cubic Cu4NiZr (space group F-43m), vanadium on the Zr site, dopant: V, 12.5% by r2SCAN-L => density of electronic states g(E) within roughly 0.4 eV on either side of the Fermi level 0.507 states/eV per atom
rhombohedral Au4Y2MgCa (space group R-3m), Ti on the Ca site, 1-in-4 replacement by DFT (r2SCAN) => unit cell dimension a 4.950 Å, unit cell dimension c 24.29 Å, average bond length at the dopant site (8 nearest neighbors) 2.811 Å, lattice volume change on a per-atom basis -1.174 %
orthorhombic ZnMg2SSe2 (space group Cmc2_1), As on the Se site, 1-in-16 replacement by WC => M_tot per cell 1 μ_B, maximum local spin moment 0.236 μ_B
monoclinic ZnCa5O6 (space group C2/m) by SevenNet-0 (machine-learned potential) => Hill shear modulus 56.60 GPa, Hill-averaged Young's modulus 144.2 GPa, Hill-averaged Poisson ratio 0.274, polycrystalline P-wave velocity 6.988 km/s, S-wave velocity of the polycrystalline material 3.900 km/s, Debye temperature derived from elastic moduli 543.5 K
monoclinic ThSrK2Se4 (space group P2/m), neutral O interstitial, 32 atoms per supercell, pure elements as reference by DFT-LDA (remark: doubtful: it includes the strain energy of another functional's geometry) => ΔE_f -2.0 eV
HfNi8 (space group I4/mmm), (110) surface, 10.7 Å film by hybrid DFT (HSE06) => density of electronic states g(E) within roughly 0.2 eV on either side of the Fermi level 0.263 states/eV per atom, spin polarization around the Fermi energy -2.41 %, maximum local spin moment 0.864 μ_B
trigonal RhNaRb2Cl6(11-20) surface (space group P-3m1), slab thickness = 10.4 Å by DFT (PBEsol) => CBM depth below vacuum 4.3 eV
Ag5Cu3 (space group C2/m) by v2-sregTM => density of electronic states g(E) within roughly 0.2 eV on either side of the Fermi level 0.276 states/eV per atom
Ti2CAs (space group R-3m), (11-20) surface, 7.9 Å film by DFT (r2SCAN) => work function 4.3 eV
monoclinic Mo2AsP2 (space group Cm) by DFT (r2SCAN) => density of electronic states g(E) within roughly 0.4 eV on either side of the Fermi level 0.388 states/eV per atom, mixing enthalpy with respect to C2/m Mo2P3 and C2/m Mo2As3 7.098 meV/atom
ZnO by DFT (r2SCAN) => unit cell dimension a 3.235 Å, unit cell dimension c 5.211 Å [measured: a = 3.25, c = 5.21 Å (wurtzite, 300 K)]
rhombohedral Ti2NiFeO6 (space group R3) by SevenNet-l3i5 (machine-learned potential) => S-wave velocity of the polycrystalline material 2.910 km/s, Debye temperature derived from elastic moduli 445.5 K
tetragonal Al3NiPt4Y2 (space group P-4m2), neutral vacant Al site (8-fold site), supercell of 30 atoms by vdW-DF2 => density of electronic states g(E) within roughly 0.4 eV on either side of the Fermi level 0.555 states/eV per atom
Ba2NiP (space group R3m), (11-20) surface, 8.2 Å film by rev-vdW-DF2 => density of electronic states g(E) within roughly 0.2 eV on either side of the Fermi level 0.587 states/eV per atom
ullmannite-type IrSbSe, Bi on the Sb site, 1-in-8 replacement by DFT (r2SCAN) => unit cell dimension a 6.246 Å, average bond length at the dopant site (4 nearest neighbors) 2.679 Å, lattice volume change on a per-atom basis 0.763 %
Cd3Zn5S2Te6 (space group Cm), Ga substituting for Cd (next to 1 S and 3 Te), 1 in 6 by r2SCAN+rVV10 (remark: doubtful: it includes the strain energy of another functional's geometry) => energy of substitution 0.9 eV
Zr3Se2 (space group I4/mmm) by DFT (PBEsol) => lowest ω_opt(Γ) (< 0 if imaginary) 82.15 cm^-1
trigonal SnHf2Se6 (space group P-31m), two-dimensional structure, 3-layer slab by DFT-LDA => ionization potential 6.0 eV
chalcopyrite ZnSiAs2, Ge on the Zn site, dopant: Ge, 6.25% by hybrid DFT (HSE06) => calculated largest gap near E_F 0.732 eV, calculated energy of the lowest unoccupied state relative to the highest occupied state 0.469 eV, M_tot per cell 0.000 μ_B, maximum local spin moment 0.000 μ_B [measured: undoped ZnSiAs2 (chalcopyrite, I-42d): band gap = 1.7 eV (300 K, direct)]
orthorhombic ReMo3S4Se4 (space group Pmm2), neutral Se-on-Mo antisite (site 3 of 3), supercell of 24 atoms by r2SCAN+D3(BJ) => density of electronic states g(E) within roughly 0.4 eV on either side of the Fermi level 0.367 states/eV per atom
trigonal Pd2LaMgGe2(10-10) surface (space group P-3m1), slab thickness = 15.0 Å by hybrid DFT (HSE06) => work function 4.3 eV
In6GaSn2 (space group C2/m), neutral Ga-on-Sn antisite, 27-atom cell, from the pure elements by DFT (r2SCAN) => ΔE_f 0.0 eV
Ru4Pt (space group P63/mmc) by SevenNet-l3i5 (machine-learned potential) => Hill shear modulus 71.40 GPa, Hill-averaged Young's modulus 198.2 GPa, elastic stiffness constant C11 379.2 GPa, elastic stiffness constant C12 247.6 GPa, elastic stiffness constant C13 242.3 GPa, elastic stiffness constant C33 437.1 GPa
tetragonal CuAu8 (space group I4/mmm) by BEEF-vdW (remark: doubtful: it includes the strain energy of another functional's geometry) => formation enthalpy 0.0 eV per atom
Zr3Ga5 (space group Cmcm) by DFT (PBEsol) => density of electronic states g(E) within roughly 0.4 eV on either side of the Fermi level 0.379 states/eV per atom
cubic Ni7GdO12 (space group Im-3) by DFT (PBEsol) => unit cell dimension a 7.105 Å
orthorhombic Ga2BAs2Sb(100) surface (space group Imm2), slab thickness = 3.9 Å by DFT (PBEsol) => surface energy per unit area 0.6 J/m^2
tetragonal NiSc2La (space group P4/mmm), Co on the Ni site, 1-in-8 replacement by hybrid DFT (HSE06) => energy of substitution 0.7 eV
tetragonal Au3Hf2(110) surface (space group I4/mmm), slab thickness = 7.3 Å by DFT (PBEsol) => density of electronic states g(E) within roughly 0.2 eV on either side of the Fermi level 0.883 states/eV per atom
Ba3La3AsP2Se3 (space group Cm) by hybrid DFT (HSE06) => calculated E_gap 1.4 eV
YTaN2O (space group Pnma), (100) surface, 8.5 Å film by hybrid DFT (HSE06) => mean NN distance 2.021 Å, film thickness t from the outermost nuclear positions 7.570 Å, closest atom–atom distance 1.858 Å
Hf6Zn7 (space group R-3m), (10-11) surface, 13.3 Å film by vdW-DF2 => work function 3.4 eV